Simulation summary

Calculations on PbTi2SnO6 [P4/mmm, #123] (at a pressure of 4.5 GPa) with r2SCAN yield a direction-averaged hole mass m_h (harmonic mean) of 0.416 mₑ. With SevenNet-l3i5 (machine-learned potential), we obtain for GeSc2Se2Te2 [R-3m] a stiffness matrix element C44 of 3.15 GPa, a VRH Poisson's ratio of 0.281, a longitudinal wave velocity of the polycrystalline aggregate of 2.241 km/s, a v_t (polycrystal) of 1.238 km/s and a θ_D^el of 132.5 K. With optB88-vdW, we obtain for Zr5Al2C3 [R-3m, #166] (uniaxially strained by -2.4% along [0001]) a density of states within about 0.2 eV of the Fermi energy of 0.289 states/eV per atom. With PET-OMAD-S (machine-learned potential), we obtain for ordered Zr0.4Ti0.6N [C2/m, #12] (+0.75% (001) biaxial strain) a mean atomic volume of 10.4 Å^3/atom. Calculations on WSiC2 [P3m1, #156] with revTPSS (remark: doubtful: it includes the strain energy of another functional's geometry) yield an E_form of 0.20 eV atom⁻¹. Calculations on ordered Mg0.5Cd0.5O [P4/nmm, #129] with mBJ yield an effective mass of electrons of 0.37 mₑ. With PBEsol, we obtain for Y3Sc2InN6 [Cm, #8] (-1% (001) biaxial strain) a maximum first-shell bond length around indium of 2.456 Å and a relative change in the (001) interplanar spacing of 0.610 %. With PBE, we obtain for In3AlGa2P6 [P31m] a direction-averaged hole mass m_h (harmonic mean) of 0.222 mₑ. Calculations on InGaSTe [Fmmm, #69] with r2SCAN yield a calculated lowest direct bandgap of 0.358 eV. With mBJ, we obtain for Na2ZnSnO4 [P1, #1] (remark: doubtful) a direction-averaged hole mass m_h (harmonic mean) of 2.574 mₑ. With LDA, we obtain for HfFe6Ga6 [Immm, #71] (-1.5% (001) biaxial strain) a mean atomic volume of 12.4 Å^3/atom. With GW (G0W0 from PBE), we obtain for MgCdZn2O4 [P3m1, #156] a calculated energy gap of 1.19 eV. With optB86b-vdW, we obtain for Mo3SnS8 [Imm2, #44] (remark: doubtful: it includes the strain energy of another functional's geometry) an E_form of -0.71 eV atom⁻¹. With PW91, we obtain for rhombohedral Ba2BiSbO6 (remark: doubtful: it includes the strain energy of another functional's geometry) a relative energy E_rel (reference: Fm-3m structure) of -11.12 meV atom⁻¹. With PBEsol, we obtain for MoGePt [I4mm, #107] a theoretical density of 13.27 g/cc, a mean distance to the closest neighbouring atom of 2.723 Å, a lattice parameter a of 2.805 Å and a unit-cell edge length c of 11.56 Å. With r2SCAN, we obtain for SnSi2Ge3 [Imm2, #44] (remark: without LO-TO splitting) a highest phonon wavenumber at q = 0 (without LO–TO splitting) of 405 cm^-1.